DFT results

Compound; Space group; System; Theory; ⁷⁵As nuclear quadrupole coupling constant [MHz]; Site spin magnetisation (Voronoi-cell integration) [electrons]
zinc-blende GaAs; F-43m; As on Ga's site next to Te on As's site, charge 0, spin 1/2, about C3v symmetry, nucleus: As with 3 As at 2.51 Å, part of the defect and with the most spin; r²SCAN on HSE06 geometries; -213; 0.338
4H-silicon carbide; P63mc, #186; As_{Si}–F_{C} complex, 4H polytype, charge +1, spin 1/2, on the hexagonal site of Si and the quasi-cubic site of C, about C1 symmetry, nucleus: As with 3 C at 1.96 to 2.00 Å, part of the defect, 3.16 Å from the atom with the most spin; PBEsol on HSE06 geometries; -144; 0.076